Calculated properties

Sr4Sb2O (I4mm) by PBEsol+D3 (remark: doubtful; without LO-TO splitting) → highest Γ-point phonon frequency 332 cm^-1
Rb2InScS4 (P-3m1) by DFT-PBEsol → GH 27.77 GPa, Young's modulus (Voigt–Reuss–Hill average) 70.24 GPa, c11 87.02 GPa, c12 34.32 GPa, c13 27.80 GPa